Computed values

- delta′-Ti₂N, (001) in-plane biaxial strain of -1%: DFT-r2SCAN calculated E_g 0.00 eV
- BaRhAu₂ intermetallic (#166), using the BaRhCu₂ cell parameters: DFT-HSE06 DOS within ~0.2 eV of E_F 0.485 states/eV per atom, average v_F 5.514 10⁵ m/s
- zinc-blende AlN, +2.25% shear, axes [110] and [001]: evGW@r2SCAN calculated E_g 5.48 eV; vs observed: unstrained AlN (zinc blende, F-43m): band gap 5.34 eV (indirect)
- TaMoIr₂ intermetallic (#65): DFT-PBEsol DOS within ~0.2 eV of E_F 0.745 states/eV per atom, average v_F 5.309 10⁵ m/s, Voigt–Reuss–Hill shear modulus 157.5 GPa, Young's modulus (Voigt–Reuss–Hill average) 406.0 GPa, ν_VRH 0.289, polycrystalline longitudinal sound velocity 5.399 km/s
- niobium rhodium germanide NbRh₃Ge₂ (#123): MS-PBEl calculated E_g 0.00 eV
- RhNi₂AgAl₄ intermetallic (#123): TM calculated E_g 0.00 eV
- silver cobalt phosphide AgCoP (#216), using the RhCoP cell parameters: DFT-r2SCAN magnetization M 0.42 μB per atom
- ZrTaFe₂ intermetallic (#123), using the ZrTaRu₂ cell parameters: DFT-PBEsol min. optical phonon freq. at Γ (imag. as negative) 79.23 cm^-1
- TiPH (#216): RPA@r2SCAN heat of formation -0.07 eV/atom
- beryllium mercury sulfide BeHg₄S₅ (#82): PET-OMAD-S+D3(BJ) (machine-learned potential) bulk modulus B 69 GPa
- TaV₂W₂Mo intermetallic (#38), using the TaNb₂W₂Mo cell parameters: GAM DOS within ~0.2 eV of E_F 1.076 states/eV per atom
- AuZn₂Al intermetallic (#119): DFT-HSE06 calculated E_g 0.00 eV